compound	symmetry	system	functional	remark	result
wurtzite ZnO(10-10) fluorinated to 11.9 F/nm²	-	F atom (in ClF; bonded to Cl) of reacted ClF3 (split into ClF2 (on O and Zn) and F (on Zn)), θ = 0.75 nm⁻²	r2SCAN on r2SCAN+rVV10 geometries	the surface is metastable, as it has a lower form; other products may be lower; less sure, as electrons probably drifted into a level that the hole pulls down	q_Bader(F) with the core hole (hole charge included) 0.10 e; gain in QTAIM electron population of the adsorbate due to the core hole (exaggerates the charge transfer) 0.46
clean monoclinic ZrO2(-111) surface	-	F atom (in CF; bonded to C) of reacted CF2 (split into CF (on O and Zr) and F (on Zr)), θ = 0.75 nm⁻²	r2SCAN on r2SCAN+rVV10 geometries	other products may be lower	ground-state q_Bader(F) -0.66 e; q_Bader(F) with the core hole (hole charge included) 0.05 e; gain in QTAIM electron population of the adsorbate due to the core hole (exaggerates the charge transfer) 0.36
Si(100)-(2×1), with one F on each dimer atom	-	surface F atom (bonded to Si, and to Zr of the adsorbate; level with the adsorbate-free surface's top heavy atom) beside reacted ZrCp(NMe2)3 (split into C9H17FN2Zr (with F from the slab, on F) and C2H6N (on Si)), coverage 0.85 per nm²	r2SCAN on r2SCAN+rVV10 geometries	other products may be lower	ground-state q_Bader(F) -0.88 e; q_Bader(F) with the core hole (hole charge included) -0.09 e
Nb4N3	I4/mmm, tetragonal	fluorine interstitial defect, most stable configuration, F on the site of a displaced N atom, 6 Nb and 6 N neighboring F, host N left off lattice positions	r2SCAN meta-GGA	-	F Bader charge -0.89 e; F Bader volume 9.6 Å^3
clean monoclinic HfO2(-111) surface	-	F atom (bonded to C, and to Hf of the surface) of intact adsorbed CHF3, θ = 0.76 nm⁻²	r2SCAN on r2SCAN+rVV10 geometries	-	ground-state q_Bader(F) -0.68 e; q_Bader(F) with the core hole (hole charge included) 0.04 e; gain in QTAIM electron population of the adsorbate due to the core hole (exaggerates the charge transfer) 0.10
clean Al(111)	-	F atom (bonded to Mo, and to Al of the surface; one of 3 alike) of intact adsorbed MoF6, θ = 0.91 nm⁻²	r2SCAN on r2SCAN+rVV10 geometries	at best metastable, as a reacted form is lower	ground-state q_Bader(F) -0.87 e; q_Bader(F) with the core hole (hole charge included) -0.11 e; gain in QTAIM electron population of the adsorbate due to the core hole (exaggerates the charge transfer) 0.49; max–min spread in initial-state F 1s chemical shifts among like atoms 0.31 eV
clean (10-10)-oriented AlN surface	-	F atom (in C5H2F5O2; bonded to C; one of 4 alike) of reacted hexafluoroacetylacetone (enol) (split into C5H2F5O2 (on Al and N) and F (on Al)), θ = 1.08 nm⁻²	r2SCAN on r2SCAN+rVV10 geometries	other products may be lower	ground-state q_Bader(F) -0.66 e; q_Bader(F) with the core hole (hole charge included) 0.07 e; gain in QTAIM electron population of the adsorbate due to the core hole (exaggerates the charge transfer) 0.25; max–min spread in initial-state F 1s chemical shifts among like atoms 0.41 eV
additional F atom in a-TaC	-	in one cell, at the highest saddle of the easiest endless path, with nearby atoms Ta 1.97, Ta 2.12, C 2.15 Å away	r2SCAN meta-GGA	a learned potential made the glass	q_Bader(F) -0.78 e; approximate partial molar volume of fluorine (per atom) 14.0 Å^3; Δr_max over all host atoms (found for C) 0.77 Å
ZrSiO4	I4_1/amd, tetragonal	complex of fluorine replacing oxygen and lanthanum replacing zirconium, charge 0, atom: F with 1 Si at 1.65 Å, 1 La at 2.41 Å and 1 Zr at 2.46 Å, part of the defect	r2SCAN meta-GGA	-	F Bader charge q (ground state) -0.87 e
additional F atom in a-Ta75Si25	-	2.18, 2.18, 2.23 and 2.25 Å from four nearby tantalum atoms, at one cell's lowest-energy site	r2SCAN meta-GGA	a learned potential made the glass	q_Bader(F) -0.85 e; approximate partial molar volume of fluorine (per atom) 7.5 Å^3; Δr_max over all host atoms (found for Ta) 0.53 Å
Si0.5Ge0.5(100)-p(2×2) (clean, asymmetric-dimer model)	-	F atom (bonded to Si of the surface) of reacted NF3 (split into FN (on Ge and Si), F (on Si) and F (on Ge)), θ = 0.82 nm⁻²	r2SCAN on r2SCAN+rVV10 geometries	one random arrangement of the alloy; other products may be lower	ground-state q_Bader(F) -0.85 e; q_Bader(F) with the core hole (hole charge included) -0.05 e; gain in QTAIM electron population of the adsorbate due to the core hole (exaggerates the charge transfer) 0.20
NbB2	P6/mmm, hexagonal	fluorine trapped by the boron vacancy, F coordinated by 1 B	r2SCAN meta-GGA	the real crystal is probably full of vacancies, unlike this ideal one	F Bader charge -0.96 e; F Bader volume 8.1 Å^3